Calculated properties

PBE+D3 predicts that cubic BaB$_{6}$ (barium hexaboride) (Pm-3m, no. 221) has an elastic tensor component C$_{33}$ of 402 GPa, an elastic tensor component C$_{44}$ of 111 GPa and an elastic tensor component C$_{66}$ of 111 GPa.